DFT results

When Y5IrPd2 (space group Pbam) is calculated with DFT-r2SCAN, the unscreened plasma energy of the conduction electrons is 2.58 eV, the unscreened plasma energy (minimum over polarisation directions) is 2.02 eV, the lowest plasmon energy is 12.23 eV, the localized surface plasmon resonance quality factor −ε1/ε2 at 633 nm is 0.32, the solar absorptivity of the opaque material is 44 % and the light transmittance τv of a 10 nm layer is 38 %. When monoclinic WNi (space group No. 11) is calculated with DFT-r2SCAN, the unscreened plasma energy of the conduction electrons is 5.43 eV, the unscreened plasma energy (minimum over polarisation directions) is 3.79 eV, the solar absorptivity of the opaque material is 37 %, the light transmittance τv of a 10 nm layer is 16 %, the spectral width of the hyperbolic regime is 0.00 eV and the average imaginary part of the interband relative permittivity (800–2500 nm) is 48. We ran DFT-r2SCAN on hexagonal CaScPd2As2 (space group No. 194) and found that its unscreened plasma energy of the conduction electrons is 3.88 eV, its unscreened plasma energy (minimum over polarisation directions) is 3.40 eV, its lowest plasmon energy is 11.78 eV, its solar absorptivity of the opaque material is 58 %, its light transmittance τv of a 10 nm layer is 36 % and its spectral width of the hyperbolic regime is 0.00 eV. When hexagonal YbAuIn (space group No. 189) is calculated with DFT-r2SCAN, the unscreened plasma energy of the conduction electrons is 3.59 eV, the unscreened plasma energy (minimum over polarisation directions) is 3.14 eV, the lowest plasmon energy is 12.31 eV, the localized surface plasmon resonance quality factor −ε1/ε2 at 633 nm is 0.35, the solar absorptivity of the opaque material is 37 % and the light transmittance τv of a 10 nm layer is 25 %. When cubic HfFe4Ga (space group No. 216) is calculated with DFT-r2SCAN, the unscreened plasma energy of the conduction electrons is 3.29 eV, the lowest plasmon energy is 16.69 eV, the solar absorptivity of the opaque material is 40 %, the light transmittance τv of a 10 nm layer is 22 % and the average imaginary part of the interband relative permittivity (800–2500 nm) is 53. When hexagonal MnPtSi (space group No. 187) is calculated with DFT-r2SCAN, the unscreened plasma energy of the conduction electrons is 5.68 eV, the unscreened plasma energy (minimum over polarisation directions) is 5.43 eV, the lowest plasmon energy is 11.51 eV, the solar absorptivity of the opaque material is 45 %, the light transmittance τv of a 10 nm layer is 25 % and the spectral width of the hyperbolic regime is 0.00 eV. When orthorhombic Ca2Ni3Cu4 (space group No. 69) is calculated with DFT-r2SCAN, the unscreened plasma energy of the conduction electrons is 3.84 eV, the unscreened plasma energy (minimum over polarisation directions) is 3.74 eV, the lowest plasmon energy is 9.46 eV, the localized surface plasmon resonance quality factor −ε1/ε2 at 633 nm is 0.48, the solar absorptivity of the opaque material is 38 % and the light transmittance τv of a 10 nm layer is 30 %. When tetragonal Ca2Ni7GaP3 (space group No. 119) is calculated with DFT-r2SCAN, the unscreened plasma energy of the conduction electrons is 3.57 eV, the unscreened plasma energy (minimum over polarisation directions) is 1.04 eV, the lowest plasmon energy is 17.06 eV, the localized surface plasmon resonance quality factor −ε1/ε2 at 633 nm is 0.28, the solar absorptivity of the opaque material is 43 % and the light transmittance τv of a 10 nm layer is 31 %. When tetragonal Y2Pd9Pt (space group No. 123) is calculated with DFT-r2SCAN, the unscreened plasma energy of the conduction electrons is 3.55 eV, the unscreened plasma energy (minimum over polarisation directions) is 2.28 eV, the lowest plasmon energy is 8.49 eV, the localized surface plasmon resonance quality factor −ε1/ε2 at 633 nm is 0.01, the solar absorptivity of the opaque material is 42 % and the light transmittance τv of a 10 nm layer is 30 %. When tetragonal La2Cu4AgSn3 (space group No. 115) is calculated with DFT-r2SCAN, the unscreened plasma energy of the conduction electrons is 4.06 eV, the unscreened plasma energy (minimum over polarisation directions) is 3.13 eV, the lowest plasmon energy is 12.69 eV, the solar absorptivity of the opaque material is 44 %, the light transmittance τv of a 10 nm layer is 30 % and the spectral width of the hyperbolic regime is 0.00 eV. When hexagonal Ir2PtZn6 (space group No. 191) is calculated with DFT-r2SCAN, the unscreened plasma energy of the conduction electrons is 5.65 eV, the unscreened plasma energy (minimum over polarisation directions) is 5.21 eV, the lowest plasmon energy is 14.84 eV, the localized surface plasmon resonance quality factor −ε1/ε2 at 633 nm is 0.54, the solar absorptivity of the opaque material is 39 % and the light transmittance τv of a 10 nm layer is 39 %. When tetragonal LaNb2Ir2 (space group No. 139) is calculated with DFT-r2SCAN, the unscreened plasma energy of the conduction electrons is 4.58 eV, the unscreened plasma energy (minimum over polarisation directions) is 3.55 eV, the lowest plasmon energy is 13.23 eV, the solar absorptivity of the opaque material is 46 %, the light transmittance τv of a 10 nm layer is 20 % and the spectral width of the hyperbolic regime is 0.00 eV. When Zr3InB (space group Pm-3m) is calculated with DFT-r2SCAN, the unscreened plasma energy of the conduction electrons is 3.40 eV, the lowest plasmon energy is 0.68 eV, the width Δ(ħω) of the transparency band above the plasmon is 0.07 eV, the solar absorptivity of the opaque material is 51 %, the light transmittance τv of a 10 nm layer is 17 % and the average imaginary part of the interband relative permittivity (800–2500 nm) is 6.6. When Ca3ZrRh4 (space group P4/mmm) is calculated with DFT-r2SCAN, the unscreened plasma energy of the conduction electrons is 4.83 eV, the lowest plasmon energy is 10.99 eV, the localized surface plasmon resonance quality factor −ε1/ε2 at 633 nm is 0.57, the solar absorptivity of the opaque material is 38 %, the light transmittance τv of a 10 nm layer is 40 % and the spectral width of the hyperbolic regime is 0.00 eV. We ran DFT-r2SCAN on orthorhombic YMg3Pt2 (space group No. 26) and found that its unscreened plasma energy of the conduction electrons is 4.19 eV, its unscreened plasma energy (minimum over polarisation directions) is 3.38 eV, its lowest plasmon energy is 11.71 eV, its localized surface plasmon resonance quality factor −ε1/ε2 at 633 nm is 0.47, its solar absorptivity of the opaque material is 35 % and its light transmittance τv of a 10 nm layer is 27 %. We ran DFT-r2SCAN on hexagonal CsMo3S3 (space group No. 176) and found that its unscreened plasma energy of the conduction electrons is 1.74 eV, its unscreened plasma energy (minimum over polarisation directions) is 0.00 eV, its lowest plasmon energy is 0.84 eV, its onset of interband transitions is 2.14 eV, its width Δ(ħω) of the transparency band above the plasmon is 1.30 eV and its solar absorptivity of the opaque material is 67 %. We ran DFT-r2SCAN on cubic ordered Zr0.5Ti0.5Cr2 (space group No. 216) and found that its unscreened plasma energy of the conduction electrons is 1.88 eV, its lowest plasmon energy is 9.48 eV, its solar absorptivity of the opaque material is 39 %, its light transmittance τv of a 10 nm layer is 16 % and its average imaginary part of the interband relative permittivity (800–2500 nm) is 50. We ran DFT-r2SCAN on orthorhombic Sc4HfN5 (space group No. 71) and found that its unscreened plasma energy of the conduction electrons is 4.49 eV, its unscreened plasma energy (minimum over polarisation directions) is 4.14 eV, its lowest plasmon energy is 1.66 eV, its width Δ(ħω) of the transparency band above the plasmon is 0.97 eV, its solar absorptivity of the opaque material is 53 % and its light transmittance τv of a 10 nm layer is 92 %. We ran DFT-r2SCAN on hexagonal ScZn5 (space group No. 191) and found that its unscreened plasma energy of the conduction electrons is 5.29 eV, its unscreened plasma energy (minimum over polarisation directions) is 5.05 eV, its lowest plasmon energy is 12.89 eV, its solar absorptivity of the opaque material is 43 %, its light transmittance τv of a 10 nm layer is 23 % and its spectral width of the hyperbolic regime is 0.00 eV. When orthorhombic CaIn (space group No. 65) is calculated with DFT-r2SCAN, the unscreened plasma energy of the conduction electrons is 5.17 eV, the unscreened plasma energy (minimum over polarisation directions) is 3.09 eV, the lowest plasmon energy is 10.76 eV, the localized surface plasmon resonance quality factor −ε1/ε2 at 633 nm is 0.51, the solar absorptivity of the opaque material is 35 % and the light transmittance τv of a 10 nm layer is 32 %. We ran DFT-r2SCAN on ScZr3C2S2 (space group P3m1) and found that its unscreened plasma energy of the conduction electrons is 3.16 eV, its unscreened plasma energy (minimum over polarisation directions) is 1.79 eV, its lowest plasmon energy is 20.37 eV, its solar absorptivity of the opaque material is 53 %, its light transmittance τv of a 10 nm layer is 40 % and its spectral width of the hyperbolic regime is 0.00 eV. We ran DFT-r2SCAN on delta-Pu (space group No. 225) and found that its unscreened plasma energy of the conduction electrons is 5.29 eV, its lowest plasmon energy is 12.39 eV, its localized surface plasmon resonance quality factor −ε1/ε2 at 633 nm is 0.41, its solar absorptivity of the opaque material is 28 %, its light transmittance τv of a 10 nm layer is 12 % and its average imaginary part of the interband relative permittivity (800–2500 nm) is 77. We ran DFT-r2SCAN on tetragonal LaPtGe (space group No. 109) and found that its unscreened plasma energy of the conduction electrons is 3.06 eV, its unscreened plasma energy (minimum over polarisation directions) is 2.67 eV, its lowest plasmon energy is 12.86 eV, its localized surface plasmon resonance quality factor −ε1/ε2 at 633 nm is 0.23, its solar absorptivity of the opaque material is 49 % and its light transmittance τv of a 10 nm layer is 45 %. We ran DFT-r2SCAN on monoclinic Y2Mg3Pd2 (space group No. 12) and found that its unscreened plasma energy of the conduction electrons is 3.89 eV, its unscreened plasma energy (minimum over polarisation directions) is 2.89 eV, its lowest plasmon energy is 11.54 eV, its localized surface plasmon resonance quality factor −ε1/ε2 at 633 nm is 0.70, its solar absorptivity of the opaque material is 35 % and its light transmittance τv of a 10 nm layer is 34 %. We ran DFT-r2SCAN on orthorhombic CoSnS (space group No. 31) and found that its unscreened plasma energy of the conduction electrons is 3.05 eV, its unscreened plasma energy (minimum over polarisation directions) is 1.91 eV, its lowest plasmon energy is 19.45 eV, its solar absorptivity of the opaque material is 51 %, its light transmittance τv of a 10 nm layer is 20 % and its spectral width of the hyperbolic regime is 0.22 eV. When tetragonal YSc3Ir4 (space group No. 123) is calculated with DFT-r2SCAN, the unscreened plasma energy of the conduction electrons is 4.88 eV, the unscreened plasma energy (minimum over polarisation directions) is 4.12 eV, the lowest plasmon energy is 2.52 eV, the width Δ(ħω) of the transparency band above the plasmon is 0.00 eV, the localized surface plasmon resonance quality factor −ε1/ε2 at 633 nm is 0.84 and the solar absorptivity of the opaque material is 37 %. When cubic Ta6RhSn (space group No. 200) is calculated with DFT-r2SCAN, the unscreened plasma energy of the conduction electrons is 3.15 eV, the lowest plasmon energy is 20.31 eV, the localized surface plasmon resonance quality factor −ε1/ε2 at 633 nm is 0.27, the solar absorptivity of the opaque material is 36 %, the light transmittance τv of a 10 nm layer is 15 % and the average imaginary part of the interband relative permittivity (800–2500 nm) is 47. When monoclinic Rh5Ir2Pt5 (space group No. 12) is calculated with DFT-r2SCAN, the unscreened plasma energy of the conduction electrons is 6.87 eV, the unscreened plasma energy (minimum over polarisation directions) is 6.38 eV, the localized surface plasmon resonance quality factor −ε1/ε2 at 633 nm is 1.1, the solar absorptivity of the opaque material is 18 %, the light transmittance τv of a 10 nm layer is 12 % and the spectral width of the hyperbolic regime is 0.00 eV. We ran DFT-r2SCAN on hexagonal CaNi2Al9 (space group No. 191) and found that its unscreened plasma energy of the conduction electrons is 4.37 eV, its unscreened plasma energy (minimum over polarisation directions) is 4.01 eV, its lowest plasmon energy is 15.20 eV, its solar absorptivity of the opaque material is 36 %, its light transmittance τv of a 10 nm layer is 10 % and its spectral width of the hyperbolic regime is 0.00 eV. When monoclinic Ba2Pd6AgGe (space group No. 12) is calculated with DFT-r2SCAN, the unscreened plasma energy of the conduction electrons is 3.20 eV, the unscreened plasma energy (minimum over polarisation directions) is 2.71 eV, the solar absorptivity of the opaque material is 49 %, the light transmittance τv of a 10 nm layer is 25 %, the spectral width of the hyperbolic regime is 0.00 eV and the average imaginary part of the interband relative permittivity (800–2500 nm) is 19. When rhombohedral Ba2SrZn9 (space group No. 166) is calculated with DFT-r2SCAN, the unscreened plasma energy of the conduction electrons is 4.37 eV, the lowest plasmon energy is 10.23 eV, the localized surface plasmon resonance quality factor −ε1/ε2 at 633 nm is 0.19, the solar absorptivity of the opaque material is 36 %, the light transmittance τv of a 10 nm layer is 24 % and the spectral width of the hyperbolic regime is 0.00 eV. When Cu2SiTe4 (space group P-42m) is calculated with r2SCAN+rVV10, the unscreened plasma energy of the conduction electrons is 3.49 eV, the unscreened plasma energy (minimum over polarisation directions) is 3.33 eV, the lowest plasmon energy is 1.54 eV, the width Δ(ħω) of the transparency band above the plasmon is 0.00 eV, the solar absorptivity of the opaque material is 58 % and the light transmittance τv of a 10 nm layer is 71 %.